Calculated properties

m-HfO$_2$, defect pair of F substituting for O and Zr substituting for Hf, charge 0, spin 1/2, on the O site with 3 Hf at a mean 2.08 Å, about C1 symmetry, nucleus: Hf with 7 O at 2.05 to 2.28 Å, 3.57 Å from the atom with the most spin | r2SCAN on HSE06 geometries | net spin within the atom's Voronoi cell 0.015 electrons